Ru(10-11) with one Ru atom 2.3 Å below the surface replaced by O, O relaxes off the site by rev-vdW-DF2 (remark: metastable, as the impurity lies over 1 eV lower away from the site) → z(O) − z(top atoms of clean surface) -1.23 angstrom, displacement Δr of O from its nominal lattice site 1.07 angstrom, d_min(O–Ru) 1.93 angstrom, Bader charge on O -0.80 e, maximum displacement of the host atoms 0.13 angstrom
NiSi(111) slab with one O atom substituted at the Si site 4.9 Å below its Ni/Si-terminated surface, axes b < a < c, O relaxes off the site by rev-vdW-DF2 (remark: a whole plane shifted sideways, so it may depend on the slab's size) → z(O) − z(top atoms of clean surface) -4.80 angstrom, displacement Δr of O from its nominal lattice site 0.96 angstrom, d_min(O–Si) 1.82 angstrom, d_min(O–Ni) 1.99 angstrom, Bader charge on O -1.42 e, maximum displacement of the host atoms 0.42 angstrom
subsurface interstitial O under the Si-terminated C54-TiSi2(111) surface, axes a < b < c, the most weakly bound atom of an adsorbed layer of 4.4 O atoms/nm² (3 per cell), with the others left on the surface, most stable site 2.15 to 4.3 Å deep by rev-vdW-DF2 (remark: the clean surface is partly reconstructed) → z(O) − z(top atoms of clean surface) -3.36 angstrom, d_min(O–Si) 1.78 angstrom, d_min(O–Ti) 2.02 angstrom, distance from O to its nearest O neighbor in the adlayer 5.00 angstrom, Bader charge on O -1.60 e
subsurface interstitial O under the Si-terminated MnP-type RhSi(011) surface, axes b < a < c, 1.3 O atoms/nm², most stable site 2.15 to 4.3 Å deep by rev-vdW-DF2 (remark: a whole plane shifted sideways, so it may depend on the slab's size) → z(O) − z(top atoms of clean surface) -3.08 angstrom, d_min(O–Si) 1.69 angstrom, Bader charge on O -1.51 e
O substituting for one Al atom in the top layer of Al/Ru-terminated RuAl(110), O relaxes off the site by rev-vdW-DF2 (remark: metastable, as the impurity lies lower away from the site) → z(O) − z(top atoms of clean surface) 1.22 angstrom, displacement Δr of O from its nominal lattice site 2.14 angstrom, d_min(O–Ru) 1.87 angstrom, Bader charge on O -0.78 e, maximum displacement of the host atoms 0.25 angstrom
transition-state structure for O diffusing into Al3Ti(110) (Al termination), the most weakly bound atom of an adsorbed layer of 10.0 O atoms/nm² (7 per cell), with the others left on the surface, between its most stable site up to 2.15 Å deep and that 2.15 to 5 Å deep by rev-vdW-DF2 (remark: the layer reconstructs the surface, and other reconstructions may be lower) → z(O) − z(top atoms of clean surface) -2.59 angstrom, d_min(O–Al) 1.88 angstrom, d_min(O–Ti) 2.14 angstrom, distance from O to its nearest O neighbor in the adlayer 2.59 angstrom, Bader charge on O -1.75 e
substitutional O on the Si site 0.6 Å below the Ni-terminated δ-Ni2Si(100) surface, axes b < a < c by rev-vdW-DF2 → z(O) − z(top atoms of clean surface) 0.08 angstrom, displacement Δr of O from its nominal lattice site 0.69 angstrom, d_min(O–Ni) 1.93 angstrom, Bader charge on O -0.96 e, maximum displacement of the host atoms 0.41 angstrom
atomic O on the Co/Si-terminated CoSi(100) surface, 1.3 O atoms/nm², most stable site by rev-vdW-DF2 → z(O) − z(top atoms of clean surface) 1.01 angstrom, d_min(O–Si) 1.75 angstrom, d_min(O–Co) 1.98 angstrom, Bader charge on O -1.46 e
O(ads) on the Ir (111) facet, the most weakly bound atom of an adsorbed layer of 10.3 O atoms/nm² (6 per cell), with the others left on the surface, most stable site by rev-vdW-DF2 → z(O) − z(top atoms of clean surface) 1.35 angstrom, d_min(O–Ir) 2.06 angstrom, distance from O to its nearest O neighbor in the adlayer 2.73 angstrom, Bader charge on O -0.68 e
hexagonal MoSi2(10-11) surface (Si-terminated) containing one O-on-Mo point defect at a depth of 1.2 Å, O relaxes off the site by rev-vdW-DF2 → z(O) − z(top atoms of clean surface) 0.33 angstrom, displacement Δr of O from its nominal lattice site 1.97 angstrom, d_min(O–Si) 1.70 angstrom, Bader charge on O -1.57 e, maximum displacement of the host atoms 1.00 angstrom
subsurface O interstitial in Cu(100), 1.7 O atoms/nm², most stable site 2.15 to 4.3 Å deep by rev-vdW-DF2 → z(O) − z(top atoms of clean surface) -3.48 angstrom, d_min(O–Cu) 1.98 angstrom, Bader charge on O -1.08 e
transition state for diffusion of O into the ferromagnetic Co(0001) surface, 2.1 O atoms/nm², between its most stable site on the surface and that up to 2.15 Å deep by rev-vdW-DF2 → z(O) − z(top atoms of clean surface) -0.29 angstrom, d_min(O–Co) 1.78 angstrom, Bader charge on O -1.02 e, change in the slab's magnetic moment -0.4 μB
single O_Al defect 4.7 Å beneath the Al-terminated (001) surface of θ-CuAl2, O relaxes off the site by rev-vdW-DF2 → z(O) − z(top atoms of clean surface) -6.09 angstrom, displacement Δr of O from its nominal lattice site 1.92 angstrom, d_min(O–Al) 1.82 angstrom, Bader charge on O -1.73 e, maximum displacement of the host atoms 0.18 angstrom
oxygen interstitial in the subsurface region of tetragonal WSi2(112) (Si-terminated), the most weakly bound atom of an adsorbed layer of 4.8 O atoms/nm² (4 per cell), with the others left on the surface, most stable site 2.15 to 4.3 Å deep by rev-vdW-DF2 → z(O) − z(top atoms of clean surface) -3.59 angstrom, d_min(O–Si) 1.81 angstrom, d_min(O–W) 2.05 angstrom, distance from O to its nearest O neighbor in the adlayer 4.53 angstrom, Bader charge on O -1.60 e
O in place of one Si atom 5.0 Å below the Si/Ti-terminated TiSi(210) surface, axes b < c < a by rev-vdW-DF2 → z(O) − z(top atoms of clean surface) -5.16 angstrom, displacement Δr of O from its nominal lattice site 0.73 angstrom, d_min(O–Ti) 1.91 angstrom, Bader charge on O -1.29 e, maximum displacement of the host atoms 0.36 angstrom
transition-state structure for O diffusing into TaSi2(10-12) (Si termination), the most weakly bound atom of an adsorbed layer of 4.9 O atoms/nm² (5 per cell), with the others left on the surface, between its most stable site on the surface and that up to 2.15 Å deep by rev-vdW-DF2 (remark: the saddle leads to a state with a displaced host atom) → z(O) − z(top atoms of clean surface) 0.10 angstrom, d_min(O–Si) 1.80 angstrom, d_min(O–Ta) 1.98 angstrom, distance from O to its nearest O neighbor in the adlayer 2.46 angstrom, Bader charge on O -1.33 e